DFT results

With HSE06 hybrid DFT, we obtain for interstitial H near the interface of amorphous Al2O3 on amorphous In3GaZn2O8 (0.5 Å into the amorphous Al2O3 from interface 2, bonded to 1 O at charge +1, bonded to 1 In + 1 Zn at charge -1) (remark: one site in one model; a metastable level; this method missed its lab check; includes rebonding) a vertical level above valence band of amorphous In3GaZn2O8 (charge -1 to 0) of 0.05 eV, a relaxation energy after the vertical transition (charge -1 to 0) of 1.09 eV and a mass-weighted displacement ΔQ between the charge states (0/-1) of 14.4 amu^½ Å.
With HSE06 hybrid DFT, we obtain for interstitial Ag near the a-HfO2/a-In3GaZn2O8 interface (0.5 Å into the amorphous In3GaZn2O8 from interface 2, bonded to 4 O at charge +3, bonded to 3 O + 1 Zn at charge +1) (remark: one site in one model; the glass itself may hold the carrier; includes a wider rearrangement of the stack; this method missed its lab check; includes rebonding) a vertical level above valence band of amorphous In3GaZn2O8 (charge +3 to +2) of 2.14 eV, a relaxation energy after the vertical transition (charge +3 to +2) of 1.40 eV and a mass-weighted displacement ΔQ between the charge states (+3/+2) of 5.0 amu^½ Å.